With r²SCAN, we obtain for ordered Ga0.5Al0.5N (Cm) an electron effective mass m* of 0.25 m0.

With mTASK, we obtain for RuSbP (Pmn2_1) an electron effective mass m* of 0.67 m0.

With r²SCAN, we obtain for Al3Ga3S6TeSe2 (Cm) (+3% biaxial strain in the (001) plane) an electron effective mass m* of 0.29 m0.

With GGA-PBEsol, we obtain for Hf2ZrMoO8 (P-42m) (remark: doubtful) an electron effective mass m* of 1.85 m0.

Calculations on C6H8Cl2N2Ni (P2/c) with GGA-PBEsol yield an electron effective mass m* of 2.21 m0.

Calculations on ordered Ca3As1.5P0.5 (Cm) with GGA-PBEsol yield an electron effective mass m* of 0.59 m0.

With r²SCAN, we obtain for ordered MgSe0.125Te0.875 (Fmm2) (+1.5% biaxial strain in the (100) plane) an electron effective mass m* of 0.21 m0.

With GGA-PBEsol, we obtain for Sr2BiSbO6 (R-3) (at 12 GPa) (remark: doubtful) an electron effective mass m* of 0.81 m0.